DFT results

Within DD-r²SCAN, a Pd-for-Si substitution (Pd_{Si}) in quartz (silicon(IV) oxide) (P3_221, No. 154) (μ_tot(q = -1) = 1 μB, μ_tot(q = -2) = 0 μB, q = -1 in a metastable atomic configuration) (remark: a lower state was found) is found to have a configuration-coordinate difference ΔQ between the q = -1 and q = -2 equilibrium geometries of 4.01 amu^½ Å and a maximum atomic displacement between charge states -1 and -2 of 0.38 Å.

the gas-phase dissociative ionization e⁻ + RhH(PF3)4 → RhH(PF3)3 + PF3⁺ + 2 e⁻ was studied in PBE0-D3(BJ)//ωB97X-D3(BJ) (remark: not checked against measurements), where its thermochemical threshold at 0 K equals 12.59 eV.

Within ωB97M-V//ωB97X-D3(BJ), gaseous Zr(NEt2) (name: (diethylamido)zirconium) (remark: a ground state's spin is unsure) is found to have an Eel(quartet) − Eel(doublet) of 0.29 eV.

an isolated Ru adatom on one Au layer pseudomorphic with W(110) was studied in GGA-PBEsol (remark: not checked against measurements; the added element's arrangement is assumed), where its adatom migration barrier for hopping in the most favourable direction equals 0.529 eV and its exchange diffusion barrier with a surface atom equals 0.687 eV.